Simulation summary

When OsGe2 [C2/m] is calculated with r2SCAN, the ρ is 11.83 g cm⁻³, the decomposition energy (negative if stable) is -11 meV/atom, the E_coh is 5.35 eV/atom and the DOS at EF is 0.09 per eV per atom. In experiments on it, the density is 11.9 g/cm³ (monoclinic, X-ray density).
When LiBa2AgSe2F2 [P-4m2] is calculated with HSE06, the calculated E_gap is 3.00 eV.
We ran derived from HSE06, and from the study of self-trapping (r2SCAN, with the carrier's self-interaction removed), with any spin-orbit correction on KNaTiGeO₅ [P4/nmm] and found that its calculated electron polaron level relative to the valence band maximum, with any spin-orbit correction to Eg is 3.03 eV.
We ran r2SCAN on V2CSe2 [P-3m1] (remark: the magnetic order is undecided) and found that its maximum on-site magnetic moment is 0.25 μB, its saturation magnetization is 0.00 T, its spin polarization ratio at the Fermi energy (absolute value) is 0.00 % and its lowest energy among non-FM spin configurations, referenced to FM is -2 meV per magnetic atom.
We ran r2SCAN on the (110) surface of Ba2Ca3Si2N6 [C2/m] and found that its surface energy is 0.47 J m-2.
We ran HSE06 with spin-orbit coupling where it matters, at 300 K on ZnGa₄GeSi₃O₁₅ [P2₁/m] (carriers: electrons) and found that its electron density-of-states effective mass (HSE06) is 0.48 m_0.
We ran r2SCAN on the (001) surface of BaYGe [I4/mmm] and found that its surface energy is 0.28 J m-2.
When BiMgZnVO₆ [Ama2] is calculated with HSEsol, the total magnetic moment per atom is 0.00 μ_B/atom.
When MnO₂ (manganese dioxide) [Pnma] is calculated with HSE06, the calculated min. direct gap is 2.43 eV. When MnO2 (β, P42/mnm) is measured, the band gap is 0.26 eV.
When Zr₆Al₄N₃ [Cmcm] is calculated with r2SCAN, the K0 is 155 GPa.
We ran HSE06 on TiPd₂CuIn₂ [P3̄m1] and found that its ρ is 9.22 g cm⁻³ and its decomposition energy (negative if stable) is 33 meV/atom.
When Ni₄Si [I4/m] is calculated with r2SCAN, the mean atomic volume is 10.4 Å³ per atom.
When CaSi2B2O8 [P-1] is calculated with r2SCAN, the clamped-ion permittivity ε∞ computed with the r2SCAN functional is 3.19.
We ran r2SCAN on a He interstitial (Heᵢ) in Sc₆W₃Sn₂C₆ [P3̄1m] (remark: in a cell of 17 atoms) and found that its interstitial helium binding energy is -0.67 eV and its relaxation volume Ω_rel of an interstitial helium atom is 2.8 Å3.
We ran r2SCAN on ScTi₂W₄C₇ [R3̄m] and found that its G is 218 GPa and its Young modulus is 533 GPa.
When the (100) surface of perovskite cadmium titanium oxide [Pnma] is calculated with r2SCAN, the surface energy is 1.01 J m-2.